Calculated properties

compound  system  theory  remark  0 K bond dissociation energy [eV]
gas-phase dissociation HfCl3(SMe) → HfCl3 + SMe  -  B2GP-PLYP-D3(BJ)//ωB97X-D3(BJ)  not checked against measurements  3.96
gas-phase Ni(CO)3(N2) fragmentation yielding Ni(CO)2(N2) and CO  -  ωB97M-V//ωB97X-D3(BJ)  not checked against measurements  0.96
the gas-phase dissociation SiHClBr → SiClBr + H  -  ωB97M-V//ωB97X-D3(BJ)  not checked against measurements  1.87
gas-phase dissociation Mo(NtBu)2(NH2) → Mo(NtBu)(NH2) + NtBu  -  B2GP-PLYP-D3(BJ)//ωB97X-D3(BJ)  not checked against measurements  5.21
gas-phase GeH(SiH3) fragmentation yielding GeH and SiH3  -  ωB97M-V//ωB97X-D3(BJ)  not checked against measurements  2.43
gas-phase CH2NH2 fragmentation yielding NH2 and CH2  parent molecule: aminomethyl radical  B2GP-PLYP-D3(BJ)//ωB97X-D3(BJ)  not checked against measurements  4.30
gas-phase dissociation SiMe2(NEtMe) → SiMe(NEtMe) + CH3  -  CCSD(T)//ωB97X-D3(BJ)  not checked against measurements  1.99
gas-phase dissociation NHtBu → NtBu + H  parent molecule: tert-butylaminyl radical  CCSD(T)//ωB97X-D3(BJ)  not checked against measurements  3.64
gas-phase dissociation tBuSH → tBu + SH  parent molecule: tert-butanethiol  B2GP-PLYP-D3(BJ)//ωB97X-D3(BJ)  not checked against measurements  2.96
gas-phase C2H5I fragmentation yielding CH2I and CH3  parent molecule: iodoethane  B2GP-PLYP-D3(BJ)//ωB97X-D3(BJ)  not checked against measurements  3.73
gas-phase dissociation AlMe(SMe) → AlMe + SMe  -  ωB97M-V//ωB97X-D3(BJ)  not checked against measurements  2.17
the gas-phase dissociation InH2(OMe) → InH2 + OCH3  -  ωB97M-V//ωB97X-D3(BJ)  not checked against measurements  3.29
reaction NbO2F(g) → NbO2(g) + F(g)  -  B2GP-PLYP-D3(BJ)//ωB97X-D3(BJ)  not checked against measurements  6.00
gas-phase dissociation (SiMe2OMe)2O → (CH3)2SiOSi(CH3)2OCH3 + OCH3  parent molecule: 1,3-dimethoxytetramethyldisiloxane  r2SCAN-D4//ωB97X-D3(BJ)  not checked against measurements  4.88
the gas-phase dissociation TaEtCl2 → TaEtCl + Cl  -  ωB97M-V//ωB97X-D3(BJ)  not checked against measurements; a ground state's spin is unsure  4.66
reaction SiH2(AsH3)(g) → SiH(AsH3)(g) + H(g)  -  PBE0-D3(BJ)//ωB97X-D3(BJ)  not checked against measurements  3.07
the gas-phase dissociation V(SH) → V + SH  -  PBE0-D3(BJ)//ωB97X-D3(BJ)  not checked against measurements; a ground state's spin is unsure  3.62
the gas-phase dissociation ZrMe(OMe) → Zr(OMe) + CH3  -  r2SCAN-D4//ωB97X-D3(BJ)  not checked against measurements; a ground state's spin is unsure  2.86
gas-phase dissociation AlMe(OH) → Al(OH) + CH3  -  B2GP-PLYP-D3(BJ)//ωB97X-D3(BJ)  not checked against measurements  1.39
gas-phase dissociation IrCp(C2H4) → Ir(C2H4) + Cp  -  ωB97M-V//ωB97X-D3(BJ)  not checked against measurements  3.84
reaction RuHF3(g) → RuF3(g) + H(g)  -  PBE0-D3(BJ)//ωB97X-D3(BJ)  not checked against measurements; a ground state's spin is unsure  2.14
reaction SiHFClBr(g) → SiHFBr(g) + Cl(g)  -  r2SCAN-D4//ωB97X-D3(BJ)  not checked against measurements  4.71
the gas-phase dissociation PH2(vinyl) → PH(vinyl) + H  -  r2SCAN-D4//ωB97X-D3(BJ)  not checked against measurements  3.02
reaction GeH3Br(g) → GeH3(g) + Br(g)  -  ωB97M-V//ωB97X-D3(BJ)  not checked against measurements  3.42
gas-phase dissociation P(OEt)2 → P(OEt) + OEt  -  CCSD(T)//ωB97X-D3(BJ)  not checked against measurements; a structure keeps a stray imaginary mode  3.59
gas-phase dissociation BCl2(NMe2) → BCl2 + NMe2  -  CCSD(T)//ωB97X-D3(BJ)  not checked against measurements  5.40
gas-phase dissociation PbMe4 → PbMe3 + CH3  -  ωB97M-V//ωB97X-D3(BJ)  not checked against measurements  2.48
gas-phase dissociation WOF4(NHMe2) → WOF3(NHMe2) + F  -  ωB97M-V//ωB97X-D3(BJ)  not checked against measurements  4.88
reaction SiF2(NH2)2(g) → SiF(NH2)2(g) + F(g)  -  PBE0-D3(BJ)//ωB97X-D3(BJ)  not checked against measurements  6.80
reaction AsOF(g) → AsO(g) + F(g)  -  B2GP-PLYP-D3(BJ)//ωB97X-D3(BJ)  not checked against measurements  4.77
gas-phase dissociation TiMeF3 → TiMeF2 + F  -  PBE0-D3(BJ)//ωB97X-D3(BJ)  not checked against measurements  5.90
gas-phase dissociation W(CO)5(NCMe) → W(CO)5 + MeCN  NCMe: acetonitrile  B2GP-PLYP-D3(BJ)//ωB97X-D3(BJ)  not checked against measurements  1.64